Simulation summary

Task: estimate the r2SCAN+rVV10 result for a bilayer of ZrSSe (Se-Zr-S from the bottom) on GaSe midway between AbbA BcA and AbbA CaB stacking (stacking sequence read from the bottom up, capital letters denote anions, lattice-matched by strain) (remark: not checked against measurements).
Answer: energy relative to AbbA BcA stacking 19.48 meV per unit cell, interlayer spacing between the facing atomic planes 3.328 Å and electrostatic potential step (vacuum above minus below) 2.2 mV

Task: estimate the DFT-LDA result for a parallel bilayer of MgCl2 on GaS in AbbA AbC stacking (stacking sequence read from the bottom up, capital letters denote anions, lattice-matched by strain) (remark: not checked against measurements).
Answer: energy relative to AbbA BcA stacking 39.57 meV per unit cell, interlayer spacing between the facing atomic planes 3.641 Å and electrostatic potential step (vacuum above minus below) 38.3 mV